Simulation summary

[HISS] diamond cubic Si, scandium on a lattice site, spin state with total moment 1 μB for defect charge 0 and 0 μB for defect charge -1 (remark: other motions may carry the capture; such barriers missed their lab check, and real ones can be far lower): Marcus capture barrier (electron capture at charge 0) = 0.48 eV
[DFT-r2SCAN] the (338)[1-10] symmetric tilt grain boundary in C11b MoSi2: shortest Mo-Mo distance = 2.49 Å, shortest Mo-Si distance = 2.31 Å, shortest Si-Si distance = 2.26 Å
[r2SCAN+rVV10//rev-vdW-DF2] atomic hydrogen adsorbed on IrAl(110) exposing both Al and Ir atoms (remark: the same calculation in rev-vdW-DF2 missed its lab check): formation energy (against H2(g)) = -0.73 eV
[transition-state theory on rev-vdW-DF2//r2SCAN+rVV10] clean TiN(100), tetrakis(dimethylamido)hafnium adsorbed on a full inhibitor layer of acetylacetone (enol) (bound by Hacac → C5H7O2* + ½ H2; 3.4 per nm²), less one molecule per cell,, 1.78 nm² periodic slab, gas held at 10 Pa (remark: not checked against measurements; with estimated vibrations): log10 of the equilibrium fractional coverage by the intact molecule, ignoring reactions (250 °C) = -11.1
[ωB97X-D3(BJ)] gaseous RhH3⁻, doublet, anion of: rhodium trihydride: zero-point energy = 0.425 eV
[ωB97X-D3(BJ)] gaseous WOCl4(OMe2), name: tetrachloro(dimethyl ether)oxotungsten: largest Cl-W-O angle = 99 degrees, O-W-O angle = 179 degrees
[rev-vdW-DF2] Ni2H (P-3m1): volume = 7.8 Å³/atom
[CCSD(T)-corrected RPA+rSE//r2SCAN+rVV10] AlCl3 adsorbed on amorphous Si3N4 with 4.3 NH2 and 4.3 NH per nm², coverage 0.86 per nm², intact (remark: not checked against measurements; one small patch, and a learned potential made the glass; counts from the monomer, though the vapour can be largely dimers; the surface is metastable, as it has a lower form): adsorption energy (negative if bound) = -2.46 eV
[r2SCAN+rVV10] the coincidence interface of Rh(111) with N-terminated WC-type TaN(0001), matched at 16:13 surface cells, rotated by 13.9°, TaN strained by 1.5% and 1.5% (remark: the same calculation in r2SCAN missed its lab check; an idealized interface; the parted face is only metastable): work of adhesion = 3.34 J/m²
[HSE06-D3//r2SCAN+rVV10] HI on amorphous SiO₂ with 4.1 OH/nm², molecular adsorption, coverage 0.69 nm⁻² (remark: the same calculation in r2SCAN+rVV10 missed its lab check; one small patch, and a learned potential made the glass; the surface is metastable, as it has a lower form): adsorption energy (negative if bound) = -0.53 eV
[r2SCAN ΔSCF on HSE06+D3(BJ) geometries] h-BN on monolayer WSe2, mean line of the regular Se atoms inside the monolayer WSe2 in a stack (remark: one small model of the interface): difference of the Se 3d binding energy from that of gaseous H2Se (the solid's counted from the valence band maximum of monolayer WSe2, and the gas's from the vacuum level) = -8.32 eV
[r2SCAN-D4/SMD//B3LYP-D4] the aqueous cleavage of the Ga-N bond of Ga(OH)2(H2O)-NHGa(OH)2(H2O) (a cluster model of GaN) by HF, 3 further explicit waters, etchant at 1 mol/L, a path on which the metal first binds the new group (remark: this method missed its lab check; the change with temperature is unreliable; the metal has fewer neighbors than in many solids, so may react far more easily than its film; the metal may hold too few waters; ωB97M-V's barriers on metals are below measured ones; forms with a further bridge, which can be much lower, were left out): log10 of the Eyring rate per bond in s⁻¹ (80 °C, 1 mol/L of etchant) = 5.3
[HSE06 on r2SCAN geometries] In-Zn-O in the amorphous phase (In:Zn at. ratio 1:5), Zn atom (neighbours O at 1.93, 1.96, 2.16 and 2.18 Å; H at 1.64 Å; nearest metal Zn at 2.83 Å; 1.64 Å from the defect) at interstitial H (charge 0; as H on metal; nearest metals Zn at 1.6 Å, Zn at 1.8 Å, In at 2.7 Å, Zn at 2.9 Å and Zn at 2.9 Å) (remark: a learned potential made the glass; the structure isn't a minimum in HSE06; the isotropic part lacks core polarization; this form is never the stable one in HSE06): isotropic ⁶⁷Zn hyperfine coupling = -7.6 MHz, principal ⁶⁷Zn hyperfine value (smallest in size) = 11.2 MHz, principal ⁶⁷Zn hyperfine value (middle in size) = -13.3 MHz, principal ⁶⁷Zn hyperfine value (largest in size) = -20.6 MHz
[PBEsol on HSE06 geometries] zinc blende GaAs, phosphorus-for-gallium substitution, charge +1, spin 1/2, about C3v symmetry, nucleus: As with 4 Ga at 2.45 to 2.46 Å, 3.99 Å from the atom with the most spin, mean of 6 alike: quadrupole coupling eQVzz/h of ⁷⁵As = 9.15 MHz, net spin on the atom (in its Voronoi cell) = 0.013 electrons
[DFT-r2SCAN] In-Ga-O in the amorphous phase (In:Ga at. ratio 1:1), Ga atom (bonded to 4 O; 3.23 Å from the defect) at an O vacancy holding one H (charge -1; as H on metal; the missing O was bonded to 2 In and 1 Ga; nearest metals In at 1.8 Å, In at 2.1 Å, Ga at 2.1 Å, In at 3.7 Å and Ga at 3.7 Å) (remark: such values missed their lab check; a learned potential made the glass; metals trap two of the electrons, and in HSE06 such forms are almost never as stable as charge +1): quadrupole coupling C_Q of ⁷¹Ga = -18.7 MHz, field-gradient asymmetry η = 0.74
[ωB97X-D3(BJ)] intermediate of the gas-phase ligand exchange Cu(P(CH3)3)Cp + AlH3 → CuH(P(CH3)3) + AlH2Cp, in the singlet state, with the new bonds and those yet to be cleaved: Cu-C distance (bond that the reaction breaks) = 2.22 Å, Cu-C Mayer bond order (bond that the reaction breaks) = 0.64, Al-H distance (bond that the reaction breaks) = 1.69 Å, Al-H Mayer bond order (bond that the reaction breaks) = 0.59, Cu-H distance (bond that the reaction forms) = 1.66 Å, Cu-H Mayer bond order (bond that the reaction forms) = 0.42